Computed values

Formula, Space group, Method, Result
Ag3Au4Cu2, C2/m, r2SCAN meta-GGA, Fermi-level DOS including spin-orbit effects 0.27 per eV per atom
Ge3Mg2Rh2, C2/m, r2SCAN meta-GGA, stiffness matrix element C44 66.5 GPa; stiffness matrix element C55 55.6 GPa; stiffness matrix element C66 38.5 GPa; stiffness matrix element C15 10.2 GPa; stiffness matrix element C25 -2.2 GPa; stiffness matrix element C35 32.4 GPa
GaPt3Sr2Zn4, P-4m2, r2SCAN meta-GGA, volume 20 Å3/atom
Y7Pd2Se2, Imm2, r2SCAN meta-GGA, (ρλ)_max (worst transport axis) 96.4 ×10⁻¹⁶ Ω m²; current spin polarization 40 %
Br6GaRb5, C2/m, r2SCAN+rVV10, me* (DOS) 1.3 m0; electron effective density of states (Nc) at 300 K 3.8e+19 cm^-3; splitting between the lowest and second-lowest conduction bands 0.33 eV; effective mass of holes 7.4 m0; valence band DOS mass 8.5 m0; effective density of states at the valence band edge at 300 K 6.2e+20 cm^-3
As3Ba2Mo3, P-6m2, r2SCAN meta-GGA, average atomic basin volume of barium from Bader analysis 28.8 Å³; average atomic basin volume of molybdenum from Bader analysis 15.2 Å³; average atomic basin volume of arsenic from Bader analysis 30.3 Å³
Ba6CmO8, Fm-3m, r2SCAN meta-GGA, ΔHf -2.8 eV/atom
Ca5Cu2Mg, Immm, r2SCAN meta-GGA, (ρλ)_max (worst transport axis) 25.0 ×10⁻¹⁶ Ω m²
GeLa4SbSe2, P2/m, r2SCAN+rVV10, "per-atom electron population of the occupied La(5d) states 2.0; per-atom electron population of the occupied La(4f) states 0.2; lanthanum 4f band centre (filled states only, Fermi level at zero) -1.98 eV; per-atom electron population of the occupied Ge(4s) states 1.4; germanium 4s band centre (filled states only, Fermi level at zero) -7.57 eV; per-atom electron population of the occupied Ge(4p) states 3.0"
F19O5V6, P1, r2SCAN+U+rVV10, ΔHf -2.7 eV/atom
RhSbTb, Pnma, r2SCAN meta-GGA, stiffness matrix element C11 167 GPa; stiffness matrix element C12 68.1 GPa; stiffness matrix element C13 74.7 GPa; stiffness matrix element C22 197 GPa; stiffness matrix element C23 133 GPa; stiffness matrix element C33 191 GPa
AlCs3S3, P21/c, r2SCAN+rVV10, mean atoms-in-molecules (AIM) charge on Cs 0.79 e; mean atoms-in-molecules (AIM) charge on Al 2.32 e; mean atoms-in-molecules (AIM) charge on S -1.57 e